Computed values

According to RPBE//r2SCAN+rVV10, the reaction O-H* + O-SbCl2* → (O)2SbCl* + HCl (later ligand exchange; following O-H* + SbCl3 → O-SbCl2* + HCl; the grafted Sb is bonded to one O of the surface) on amorphous SiO<sub>2</sub> surface with an OH density of 4.1 nm⁻² (1.45 nm² supercell) (remark: r2SCAN+rVV10 missed its lab check on barriers; one patch of a glass that a learned potential made) has a kinetic barrier, largest minimum-to-TS energy rise of 0.96 eV and a reverse barrier (largest rise from a minimum to a saddle) of 0.49 eV.